Simulation summary

Task: estimate the DFT (LDA) result for Al on the Si site in ZnTiSiO5 [No. 9] (1/4 substitution).
Answer: net spin moment of the cell 1 μB and largest spin moment on one atom 0.517 μB

Q: What does DFT (PBEsol) give for Ru on the Ag site in 2H-AgAlO2 (1/8 substitution)?
A: The net spin moment of the cell is 2.934 μB and the largest spin moment on one atom is 2.128 μB.

Q: What does r2SCAN+rVV10 give for a neutral vacant K site in RbKAlF5 [No. 47] (32 atoms per supercell)?
A: The net spin moment of the cell is 1 μB and the largest spin moment on one atom is 0.068 μB.

Task: estimate the DFT (PBEsol) result for a neutral Rb vacancy in RbC3O3 [C2/m] (28-atom cell).
Answer: net spin moment of the cell 0.999 μB and largest spin moment on one atom 0.086 μB

Q: What does r2SCAN+D3(BJ) give for a neutral Al vacancy (next to 2 As and 2 P) in Al2B4PAs5 [Cm] (36-atom cell) (remark: doubtful)?
A: The net spin moment of the cell is 0.333 μB and the largest spin moment on one atom is 0.059 μB.

Q: What does DFT (LDA) give for a neutral vacant Ga site (site 2 of 5) in Ga5AlN5As [No. 156] (48 atoms per supercell) (remark: doubtful)?
A: The net spin moment of the cell is 0.049 μB and the largest spin moment on one atom is 0.005 μB.

Task: estimate the BEEF-vdW result for Sc on the vanadium site in zircon-type YVO4 (1/6 substitution).
Answer: net spin moment of the cell 2.001 μB and largest spin moment on one atom 0.323 μB

Task: estimate the DFT (PBEsol) result for Cu on the Zn site (site 2 of 3) in Zn2SiO4-V [No. 74] (1/8 substitution).
Answer: net spin moment of the cell 1 μB and largest spin moment on one atom 0.621 μB

Task: estimate the HLE16 result for a neutral vacant Li site in Li2HfBr6 [No. 162] (27 atoms per supercell).
Answer: net spin moment of the cell 0.998 μB and largest spin moment on one atom 0.138 μB

Q: What does DFT (LDA) give for Mo substituting for V in VFe4AlSi2 [R-3m] (1 in 4) (remark: doubtful: the moment doesn't fit the electron count, so bands are partly filled on this k-mesh)?
A: The net spin moment of the cell is 0.777 μB and the largest spin moment on one atom is 0.077 μB.

Q: What does DFT (r2SCAN) give for a neutral vacant As site (site 4 of 5) in B6As5Sb [No. 6] (48 atoms per supercell)?
A: The net spin moment of the cell is 1 μB and the largest spin moment on one atom is 0.254 μB.

Task: estimate the r2SCAN+D3(BJ) result for a neutral vacant Nb site in BaSnNb2O8 [No. 2] (36 atoms per supercell).
Answer: net spin moment of the cell 1 μB and largest spin moment on one atom 0.310 μB